Simulation summary

## CoZr3Ge2 (No. 62)
vdW-DF-cx results
mean density of states in a window of roughly ±0.4 eV centred on EF: 0.739 states/eV per atom

## AlCu3Nb2 (No. 194)
HSEsol results
mean density of states in a window of roughly ±0.4 eV centred on EF: 0.555 states/eV per atom
spin polarization P close to the Fermi level: -46.09 %
maximum site-projected spin moment: 0.674 μ_B

## (110)-oriented Ni3Co surface (No. 123), thickness t = 5.2 Å
PBEsol results
net spin moment: 1.0 Bohr magnetons per atom

## Nb3TaAs2P2 (No. 5), Pb on the As site (site 2 of 2), 1 of 8 replaced
r2SCAN results
mean density of states in a window of roughly ±0.4 eV centred on EF: 0.339 states/eV per atom

## Y6P3TeSe2 (No. 2), Br on the Se site, 1 of 6 replaced
HSE06 results
mean density of states in a window of roughly ±0.4 eV centred on EF: 0.294 states/eV per atom

## orthorhombic SiSe2 (No. 72), W on the Si site, 1 of 16 replaced
r²SCAN+D3(BJ) results
substitution energy E_sub: 2.4 eV

## Hf5Co2Pt (Fmmm), Ir substituting for Co, 1 in 8
PBEsol results
substitution energy E_sub: -0.9 eV

## VAuAg2Te4 (No. 111)
r2SCAN results
median photon energy hν for optical transitions: 2.981 eV